DFT results

Ti2NbSn [Fm-3m, no. 225], neutral Nb vacancy (V_Nb), 32-atom cell, chemical potentials of the pure elements by HSE06 hybrid DFT (remark: doubtful: it includes the strain energy of another functional's geometry) -> E_f 0.87 eV
FeCo2PtNi4 [Pmmm, no. 47], neutral Ni vacancy (V_Ni) (next to 4 Co, 4 Fe and 4 Ni), 32-atom cell, chemical potentials of the pure elements by AM05 (remark: doubtful: it includes the strain energy of another functional's geometry) -> E_f 2.58 eV
YSc3In2N6 [P3m1, no. 156], neutral F in an interstitial position (F_i), 48-atom cell, chemical potentials of the pure elements by HSE06 hybrid DFT (remark: doubtful: it includes the strain energy of another functional's geometry) -> E_f 0.45 eV
ScTaFe4 [F-43m], neutral C interstitial, 24-atom cell, from the pure elements by r2SCAN+rVV10 (remark: doubtful: it includes the strain energy of another functional's geometry) -> E_f 0.99 eV
WRu2Zn [Fm-3m, no. 225], neutral Zn on the W site (Zn_W), 32-atom cell, chemical potentials of the pure elements by MACE-MPA-0 (machine-learned potential) -> E_f 0.00 eV
Cd3ZnS4 [Cc, no. 9], neutral H in an interstitial position (H_i), 32-atom cell, chemical potentials of the pure elements by MACE-MPA-0 (machine-learned potential) -> E_f 1.06 eV
Sr2Rh5Zn5 [Pmmm, no. 47], neutral Ar in an interstitial position (Ar_i), 24-atom cell, chemical potentials of the pure elements by MACE-MPA-0 (machine-learned potential) -> E_f 0.12 eV
ZrNb3CN3 [P3m1, no. 156], neutral C on the N site (C_N) (site 1 of 3), 32-atom cell, chemical potentials of the pure elements by DFT-LDA (remark: doubtful: it includes the strain energy of another functional's geometry) -> E_f 1.90 eV
Pt4GaSi [P4/mmm, no. 123], neutral Si on the Pt site (Si_Pt), 24-atom cell, chemical potentials of the pure elements by r2SCAN+SOC (remark: doubtful: it includes the strain energy of another functional's geometry) -> E_f 2.29 eV
HfTiP [P31m, no. 157], neutral P vacancy (V_P) (next to 3 Hf and 6 Ti), 27-atom cell, chemical potentials of the pure elements by PET-OMAD-S (machine-learned potential) -> E_f 4.71 eV
Y2RhSi2 [C2/m, no. 12], neutral Y on the Rh site (Y_Rh), 30-atom cell, chemical potentials of the pure elements by HSE06 hybrid DFT (remark: doubtful: it includes the strain energy of another functional's geometry) -> E_f 3.24 eV
Nb4V2CN5 [P3m1, no. 156], neutral O in an interstitial position (O_i), 48-atom cell, chemical potentials of the pure elements by SOGGA (remark: doubtful: it includes the strain energy of another functional's geometry) -> E_f 3.01 eV
MgY3N [Pm-3m], neutral Mg vacancy, 40-atom cell, from the pure elements by DFT (PBEsol) -> E_f 2.23 eV
Ba2ZnSi3 [Fmmm, no. 69], neutral Ba vacancy (V_Ba) (next to 8 Si and 4 Zn), 24-atom cell, chemical potentials of the pure elements by r2SCAN+SOC -> E_f 2.43 eV
K2CuPbN6O12 [Fmmm, no. 69], neutral N vacancy (V_N), 44-atom cell, chemical potentials of the pure elements by HSE06 hybrid DFT (remark: doubtful: it includes the strain energy of another functional's geometry) -> E_f 1.06 eV
Nb6CP2 [C2/m, no. 12], neutral Nb vacancy (V_Nb) (14-fold site), 27-atom cell, chemical potentials of the pure elements by r2SCAN meta-GGA -> E_f 3.37 eV
In4SnO8 [C2/m, no. 12], neutral In vacancy (V_In) (4-fold site), 26-atom cell, chemical potentials of the pure elements by r2SCAN meta-GGA -> E_f 8.97 eV
NbMo3Se6Te2 [P3m1, no. 156], neutral interstitial Se (Se_i), 36-atom cell, chemical potentials of the pure elements by PET-OMAD-S (machine-learned potential) (remark: doubtful: it includes the strain energy of another functional's geometry) -> E_f 0.87 eV
ZrGe [Cmcm], neutral Ge interstitial, 24-atom cell, Zr-rich by DFT (PBEsol) -> E_f 6.05 eV
Ca2Pd4Ge3Si [P-4m2, no. 115], neutral Pd vacancy (V_Pd) (site 3 of 3), 30-atom cell, chemical potentials of the pure elements by BEEF-vdW (remark: doubtful: it includes the strain energy of another functional's geometry) -> E_f 0.79 eV
La2RhPtP2 [P3m1, no. 156], neutral Rh on the P site (Rh_P) (next to 3 Rh), 54-atom cell, chemical potentials of the pure elements by PET-MAD-S 1.6 (machine-learned potential) -> E_f 2.52 eV
IrPt3 [Pm-3m, no. 221], neutral Ir vacancy (V_Ir), 32-atom simulation cell, Ir-rich chemical potentials by r2SCAN+SOC -> E_f 0.40 eV
Ta2Nb6AsP7 [Pm, no. 6], neutral interstitial Nb (Nb_i), 32-atom cell, chemical potentials of the pure elements by PET-MAD-S 1.6+D3(BJ) (machine-learned potential) -> E_f 5.78 eV
Sn3Ge2SiN8 [Cm, no. 8], neutral Ge on the Sn site (Ge_Sn) (4-fold site), 28-atom cell, chemical potentials of the pure elements by r2SCAN+D3(BJ) -> E_f -0.19 eV